Computed values

Task: estimate the r²SCAN+SOC result for the neutral V_Pt defect (site 3 of 3) in Ga₃ZnPt₄La₂ (space group P4̄m2, no. 115) (30-atom simulation cell, with respect to the elemental phases) (remark: doubtful: it includes the strain energy of another functional's geometry).
Answer: energy of formation 2.36 eV

Task: estimate the r²SCAN+SOC result for a neutral Mg interstitial in Mg3RuRh2Sn3 (space group P-62m) (27-atom cell, from the pure elements) (remark: doubtful: it includes the strain energy of another functional's geometry).
Answer: energy of formation 1.56 eV

Q: What does PBEsol give for a neutral K-on-Na antisite in CsKNaP (space group P-3m1) (32-atom cell, from the pure elements)?
A: The energy of formation is 0.38 eV.

Q: What does HSE06 give for a neutral O interstitial in Na2ZrF6 (space group P-31m) (27-atom cell, from the pure elements) (remark: doubtful: it includes the strain energy of another functional's geometry)?
A: The energy of formation is 2.96 eV.

Q: What does PBEsol give for a neutral S vacancy in LaYSeS (space group R3m) (28-atom cell, from the pure elements)?
A: The energy of formation is 4.81 eV.

Q: What does HSE06 give for the neutral Ni_Sb defect in NiSbO₂ (space group C222₁, no. 20) (32-atom simulation cell, with respect to the elemental phases) (remark: doubtful: it includes the strain energy of another functional's geometry)?
A: The energy of formation is 0.04 eV.

Task: estimate the PBEsol result for the neutral Liᵢ defect in SnRaF₆ (space group R3̄, no. 148) (24-atom simulation cell, with respect to the elemental phases).
Answer: energy of formation -0.74 eV

Q: What does r²SCAN+SOC give for a neutral Nb vacancy (site 3 of 3) in TaNb3W2C3 (space group P3m1) (36-atom cell, from the pure elements) (remark: doubtful: it includes the strain energy of another functional's geometry)?
A: The energy of formation is 4.34 eV.

Task: estimate the MACE-MPA-0 (machine-learned potential) result for a neutral Fe vacancy in Fe2GaSi (space group P4/mmm) (32-atom cell, from the pure elements).
Answer: energy of formation 0.38 eV

Q: What does PET-OMat-S (machine-learned potential) give for the neutral Snᵢ defect in Sn₃Ge₈Si (space group Cm, no. 8) (36-atom simulation cell, with respect to the elemental phases)?
A: The energy of formation is 2.23 eV.

Q: What does BLYP give for the neutral Oᵢ defect in Ni₁₄VGe (space group P4/mmm, no. 123) (32-atom simulation cell, with respect to the elemental phases) (remark: doubtful: it includes the strain energy of another functional's geometry)?
A: The energy of formation is 0.88 eV.

Q: What does PET-OMAD-S (machine-learned potential) give for the neutral V_Ge defect (site 2 of 7) in Ge₇Si₃ (space group Cm, no. 8) (30-atom cell, Si-rich growth conditions)?
A: The energy of formation is 2.41 eV.

Q: What does LDA give for the neutral Ni_Cu defect (next to 8 Cu and 2 Ni) in Cu₁₁NiLa (space group P1̄, no. 2) (26-atom simulation cell, with respect to the elemental phases) (remark: doubtful: it includes the strain energy of another functional's geometry)?
A: The energy of formation is -0.03 eV.

Task: estimate the r²SCAN result for a neutral C interstitial in CaMg8Y3 (space group P3m1) (36-atom cell, from the pure elements).
Answer: energy of formation 0.53 eV

Q: What does r²SCAN give for the neutral Asᵢ defect in Ni₃PdTiZrHfAs₄ (space group P1, no. 1) (33-atom simulation cell, with respect to the elemental phases)?
A: The energy of formation is 2.11 eV.

Task: estimate the r²SCAN result for the neutral V_W defect (site 3 of 3) in W₇Ta (space group R3̄m, no. 166) (32-atom cell, W-rich growth conditions).
Answer: energy of formation 4.47 eV

Q: What does HSE06 give for a neutral Al vacancy (site 3 of 3) in Y2NiAl8 (space group P4/mmm) (33-atom cell, from the pure elements) (remark: doubtful: it includes the strain energy of another functional's geometry)?
A: The energy of formation is 1.60 eV.

Q: What does MACE-MPA-0 (machine-learned potential) give for the neutral In_Nb defect in a sheet of NbInO₃ (30-atom simulation cell, with respect to the elemental phases)?
A: The energy of formation is 4.13 eV.

Task: estimate the r²SCAN result for the neutral Mn_In defect in TaInMn₂O₆ (space group R3, no. 146) (40-atom simulation cell, with respect to the elemental phases) (remark: doubtful: the run may have ended in a false, metastable or unconverged electronic or spin state).
Answer: energy of formation -0.20 eV

Q: What does r²SCAN+rVV10 give for the neutral Vac_S defect (site 6 of 7) in V₂Mo₂S₇Se (space group P3m1, no. 156) (36-atom simulation cell, with respect to the elemental phases) (remark: doubtful: it includes the strain energy of another functional's geometry)?
A: The energy of formation is 3.32 eV.

Task: estimate the MACE-MPA-0 (machine-learned potential) result for the neutral Gaᵢ defect in GaRh₂YSi (space group P4/nmm, no. 129) (30-atom simulation cell, with respect to the elemental phases).
Answer: energy of formation 2.32 eV

Q: What does r²SCAN give for the neutral V_Co defect in SnZnCoO₄ (space group Imma, no. 74) (28-atom simulation cell, with respect to the elemental phases)?
A: The energy of formation is 2.55 eV.

Q: What does MACE-MPA-0 (machine-learned potential) give for the neutral Zr_Mg defect in Zr₃MgN (space group Pmmm, no. 47) (30-atom simulation cell, with respect to the elemental phases)?
A: The energy of formation is 0.02 eV.

Q: What does SCAN+rVV10 give for the neutral V_Cu defect (next to 9 Cu and 3 Rh) in Cu₅Rh (space group R32, no. 155) (24-atom cell, Cu-rich growth conditions) (remark: doubtful: it includes the strain energy of another functional's geometry)?
A: The energy of formation is 1.51 eV.

Q: What does r²SCAN give for the neutral V_Se defect (site 2 of 2) in Ge₈SSe₂Te₅ (space group P1, no. 1) (48-atom simulation cell, with respect to the elemental phases) (remark: doubtful: it includes the strain energy of another functional's geometry)?
A: The energy of formation is 2.30 eV.

Task: estimate the rVV10 result for the neutral Se_S defect (site 3 of 3) in Mo₃WS₃Se₅ (space group P1, no. 1) (24-atom simulation cell, with respect to the elemental phases).
Answer: energy of formation 0.59 eV

Q: What does PBEsol give for the neutral V_Ga defect (next to 1 Ga, 2 S and 1 Se) in a sheet of Ga₄TeSeS₂ (32-atom simulation cell, with respect to the elemental phases)?
A: The energy of formation is 2.68 eV.

Task: estimate the HSE06 result for the neutral V_Pb defect (site 1 of 4) in Pb₇STe₆ (space group P1̄, no. 2) (28-atom simulation cell, with respect to the elemental phases) (remark: doubtful: it includes the strain energy of another functional's geometry).
Answer: energy of formation 2.46 eV

Q: What does LDA give for the neutral V_In defect in InNi₅Te (space group P4/mmm, no. 123) (28-atom simulation cell, with respect to the elemental phases) (remark: doubtful: it includes the strain energy of another functional's geometry)?
A: The energy of formation is 3.12 eV.

Task: estimate the LDA result for the neutral V_H defect in RhSrKH₆ (space group F4̄3m, no. 216) (36-atom simulation cell, with respect to the elemental phases) (remark: doubtful: it includes the strain energy of another functional's geometry).
Answer: energy of formation 1.71 eV

Task: estimate the r²SCAN+D4 result for the neutral V_N defect (site 1 of 7) in Al₈N₇P (space group Cm, no. 8) (32-atom simulation cell, with respect to the elemental phases) (remark: doubtful: it includes the strain energy of another functional's geometry).
Answer: energy of formation 5.84 eV

Task: estimate the LDA result for the neutral Na_Pb defect (site 1 of 2) in Pb₂NaKBr₆ (space group R3, no. 146) (30-atom simulation cell, with respect to the elemental phases) (remark: doubtful: it includes the strain energy of another functional's geometry).
Answer: energy of formation -0.01 eV